[r²SCAN] Y3Cu2Zn4, (001) film, about 8 Å thick (on the ordered crystal's own axes), with Sc for the outermost Y: density of states within about 0.2 eV of the Fermi energy = 0.885 states/eV per atom
[r2SCAN+D3(BJ)] TiV [P4/nmm, No. 129]: density of states within about 0.2 eV of the Fermi energy = 1.478 states/eV per atom, avg. Fermi velocity vF = 3.002 10⁵ m/s